First-principles data

MgLaPt₂Zn₂ (space group No. 164) was studied in SevenNet-0 (machine-learned potential), where its C44 equals 12.48 GPa, its VRH Poisson's ratio equals 0.418, its polycrystalline longitudinal sound velocity equals 3.359 km s⁻¹, its aggregate shear-wave velocity VS equals 1.263 km s⁻¹ and its Debye temperature from elastic constants equals 158.5 K.
ScRhPd₂ (space group No. 123) was studied in SevenNet-0 (machine-learned potential), where its C44 equals 54.87 GPa, its VRH Poisson's ratio equals 0.383, its polycrystalline longitudinal sound velocity equals 4.689 km s⁻¹, its aggregate shear-wave velocity VS equals 2.045 km s⁻¹ and its Debye temperature from elastic constants equals 273.3 K.
Within MACE-MPA-0 (machine-learned potential), Cu₂GaGe₃ (space group No. 115) is found to have a C44 of 6.36 GPa, a VRH Poisson's ratio of 0.425, a polycrystalline longitudinal sound velocity of 3.485 km s⁻¹, an aggregate shear-wave velocity VS of 1.258 km s⁻¹ and a Debye temperature from elastic constants of 164.3 K.
Sc₃IrRh₂Ga₃ (space group No. 189) was studied in PET-OMAD-S (machine-learned potential), where its C44 equals 56.15 GPa, its VRH Poisson's ratio equals 0.363, its polycrystalline longitudinal sound velocity equals 4.545 km s⁻¹, its aggregate shear-wave velocity VS equals 2.109 km s⁻¹ and its Debye temperature from elastic constants equals 279.8 K.
K₂MgCl₂I₂ (space group No. 139) was studied in SevenNet-0 (machine-learned potential), where its C44 equals 5.68 GPa, its VRH Poisson's ratio equals 0.304, its polycrystalline longitudinal sound velocity equals 3.114 km s⁻¹, its aggregate shear-wave velocity VS equals 1.654 km s⁻¹ and its Debye temperature from elastic constants equals 170.9 K.
Within PET-OMat-S (machine-learned potential), NbW₃RuC₅ (space group No. 156) is found to have a C44 of 179.9 GPa, a VRH Poisson's ratio of 0.249, a polycrystalline longitudinal sound velocity of 6.951 km s⁻¹, an aggregate shear-wave velocity VS of 4.020 km s⁻¹ and a Debye temperature from elastic constants of 604.4 K.
Within DFT-HSE06, Zr2AgSi (space group P4/mmm) is found to have a C44 of 56.12 GPa.
ordered Hg₀.₈Zn₀.₂S₀.₂Se₀.₈ (space group No. 160) was studied in MACE-MPA-0 (machine-learned potential), where its C44 equals 12.08 GPa, its VRH Poisson's ratio equals 0.354, its polycrystalline longitudinal sound velocity equals 2.975 km s⁻¹, its aggregate shear-wave velocity VS equals 1.415 km s⁻¹ and its Debye temperature from elastic constants equals 154.8 K.
HfPdAgGa (space group No. 216) was studied in DFT-HSE06, where its C44 equals 58.16 GPa and its VRH Poisson's ratio equals 0.439.
Hf₂TiGeC₄ (space group No. 156) was studied in PET-MAD-S 1.6 (machine-learned potential), where its C44 equals 50.37 GPa, its VRH Poisson's ratio equals 0.324, its polycrystalline longitudinal sound velocity equals 5.490 km s⁻¹, its aggregate shear-wave velocity VS equals 2.799 km s⁻¹ and its Debye temperature from elastic constants equals 384.9 K.
Within MACE-MPA-0 (machine-learned potential), ordered CsK₀.₅Rb₀.₅Te (space group No. 115) is found to have a C44 of 2.18 GPa, a VRH Poisson's ratio of 0.375, a polycrystalline longitudinal sound velocity of 2.213 km s⁻¹, an aggregate shear-wave velocity VS of 0.989 km s⁻¹ and a Debye temperature from elastic constants of 87.70 K.
DyAg₃Ga₂ (space group No. 191) was studied in MACE-MPA-0 (machine-learned potential), where its C44 equals 28.53 GPa, its VRH Poisson's ratio equals 0.322, its polycrystalline longitudinal sound velocity equals 3.633 km s⁻¹, its aggregate shear-wave velocity VS equals 1.863 km s⁻¹ and its Debye temperature from elastic constants equals 229.8 K.
ZnNbPt2 (space group P4/mmm) was studied in PET-OMAD-S (machine-learned potential), where its C44 equals 110.1 GPa, its VRH Poisson's ratio equals 0.321, its polycrystalline longitudinal sound velocity equals 4.484 km s⁻¹, its aggregate shear-wave velocity VS equals 2.300 km s⁻¹ and its Debye temperature from elastic constants equals 311.5 K.
Within PET-OMat-S (machine-learned potential), ordered Mg₀.₇₅Zn₀.₂₅S₀.₅Te₀.₅ (space group No. 160) is found to have a C44 of 11.00 GPa, a VRH Poisson's ratio of 0.341, a polycrystalline longitudinal sound velocity of 4.291 km s⁻¹, an aggregate shear-wave velocity VS of 2.110 km s⁻¹ and a Debye temperature from elastic constants of 234.0 K.
Within SevenNet-l3i5 (machine-learned potential), ordered Ba₀.₈Ca₀.₂O (space group No. 87) is found to have a C44 of 36.57 GPa, a maximum phonon frequency at Γ (simulation cell) of 319.1 cm^-1, a VRH Poisson's ratio of 0.271, a polycrystalline longitudinal sound velocity of 4.682 km s⁻¹, an aggregate shear-wave velocity VS of 2.623 km s⁻¹ and a Debye temperature from elastic constants of 317.4 K.
Within DFT-PBEsol, defect chalcopyrite ZnGa₂Te₄ is found to have a C44 of 29.07 GPa, a maximum phonon frequency at Γ (simulation cell) of 213.9 cm^-1, a VRH Poisson's ratio of 0.243, a polycrystalline longitudinal sound velocity of 3.328 km s⁻¹, an aggregate shear-wave velocity VS of 1.939 km s⁻¹ and a Debye temperature from elastic constants of 207.1 K.
HgCd₂S₃ (space group No. 119) was studied in PET-OMAD-S (machine-learned potential), where its C44 equals 24.30 GPa, its VRH Poisson's ratio equals 0.378, its polycrystalline longitudinal sound velocity equals 3.739 km s⁻¹, its aggregate shear-wave velocity VS equals 1.657 km s⁻¹ and its Debye temperature from elastic constants equals 190.6 K.
SrMgO2 (space group P3121) was studied in SevenNet-0 (machine-learned potential), where its C44 equals 36.46 GPa, its VRH Poisson's ratio equals 0.306, its polycrystalline longitudinal sound velocity equals 5.908 km s⁻¹, its aggregate shear-wave velocity VS equals 3.125 km s⁻¹ and its Debye temperature from elastic constants equals 414.2 K.
Within EAM (force field), ZrTa₂Al₄ (space group No. 139) is found to have a C44 of 26.11 GPa, a VRH Poisson's ratio of 0.411, a polycrystalline longitudinal sound velocity of 4.524 km s⁻¹, an aggregate shear-wave velocity VS of 1.760 km s⁻¹ and a Debye temperature from elastic constants of 225.4 K.
Within MACE-MPA-0 (machine-learned potential), La₂NiGa (space group No. 123) is found to have a C44 of 12.58 GPa, a VRH Poisson's ratio of 0.366, a polycrystalline longitudinal sound velocity of 3.228 km s⁻¹, an aggregate shear-wave velocity VS of 1.484 km s⁻¹ and a Debye temperature from elastic constants of 171.0 K.
Within MACE-MPA-0 (machine-learned potential), YInOSe₂ (space group No. 129) is found to have a C44 of 26.53 GPa, a VRH Poisson's ratio of 0.300, a polycrystalline longitudinal sound velocity of 4.363 km s⁻¹, an aggregate shear-wave velocity VS of 2.330 km s⁻¹ and a Debye temperature from elastic constants of 276.6 K.
Within PET-OMAD-S (machine-learned potential), Hf₂SnSb₃ (space group No. 115) is found to have a C44 of 46.58 GPa, a VRH Poisson's ratio of 0.264, a polycrystalline longitudinal sound velocity of 3.998 km s⁻¹, an aggregate shear-wave velocity VS of 2.264 km s⁻¹ and a Debye temperature from elastic constants of 262.7 K.
CuAlBr₄ (space group No. 82) was studied in PET-MAD-S 1.6 (machine-learned potential), where its C44 equals 12.77 GPa, its VRH Poisson's ratio equals 0.221, its polycrystalline longitudinal sound velocity equals 2.403 km s⁻¹, its aggregate shear-wave velocity VS equals 1.437 km s⁻¹ and its Debye temperature from elastic constants equals 153.2 K.
Within DFT-PBEsol, HgWO₄ (space group No. 88) is found to have a C44 of -3.47 GPa.
Ga₂SiS (space group No. 122) was studied in PET-OMat-S (machine-learned potential), where its C44 equals 47.78 GPa, its VRH Poisson's ratio equals 0.239, its polycrystalline longitudinal sound velocity equals 5.446 km s⁻¹, its aggregate shear-wave velocity VS equals 3.191 km s⁻¹ and its Debye temperature from elastic constants equals 374.2 K.
Within PET-OMat-S (machine-learned potential), LiHgSeI (space group No. 160) is found to have a C44 of 5.83 GPa, a VRH Poisson's ratio of 0.340, a polycrystalline longitudinal sound velocity of 2.595 km s⁻¹, an aggregate shear-wave velocity VS of 1.276 km s⁻¹ and a Debye temperature from elastic constants of 134.5 K.
Within r²SCAN+rVV10, Mo3SSe5 (space group P3m1) is found to have a C44 of 11.64 GPa and a VRH Poisson's ratio of 0.230.
Ba4GeP (space group P4/mmm) was studied in MACE-MPA-0 (machine-learned potential), where its C44 equals 6.02 GPa, its VRH Poisson's ratio equals 0.344, its polycrystalline longitudinal sound velocity equals 3.027 km s⁻¹, its aggregate shear-wave velocity VS equals 1.478 km s⁻¹ and its Debye temperature from elastic constants equals 144.5 K.
Within MACE-MPA-0 (machine-learned potential), Zr2AuC (space group R-3m) is found to have a C44 of 73.22 GPa, a VRH Poisson's ratio of 0.310, a polycrystalline longitudinal sound velocity of 5.000 km s⁻¹, an aggregate shear-wave velocity VS of 2.625 km s⁻¹ and a Debye temperature from elastic constants of 338.4 K.
HfTi₂GaB (space group No. 123) was studied in PET-OMat-S (machine-learned potential), where its C44 equals 67.22 GPa, its VRH Poisson's ratio equals 0.224, its polycrystalline longitudinal sound velocity equals 5.849 km s⁻¹, its aggregate shear-wave velocity VS equals 3.487 km s⁻¹ and its Debye temperature from elastic constants equals 451.5 K.
Within HISS, LaAgZn₂ (space group No. 216) is found to have a C44 of 2.16 GPa, a VRH Poisson's ratio of 0.453, a polycrystalline longitudinal sound velocity of 3.145 km s⁻¹, an aggregate shear-wave velocity VS of 0.919 km s⁻¹ and a Debye temperature from elastic constants of 112.1 K.
LaRhGe (space group No. 109) was studied in PET-OMat-S (machine-learned potential), where its C44 equals 10.39 GPa, its VRH Poisson's ratio equals 0.439, its polycrystalline longitudinal sound velocity equals 3.750 km s⁻¹, its aggregate shear-wave velocity VS equals 1.241 km s⁻¹ and its Debye temperature from elastic constants equals 147.9 K.